r2SCAN predicts that Li₂O [P4₂/mnm, No. 136] (at a temperature of 600 K) has a cubic forces at classical thermal displacements percent of harmonic of 28, a four phonon percent of heat carrying phonons scattering of 14 and a tunnelling percent of conductivity of 9.
HSE06 + spin-orbit coupling predicts that CdZnTeSe [Cc] has a undoped Seebeck coefficient (900 K) of -623 μV/K.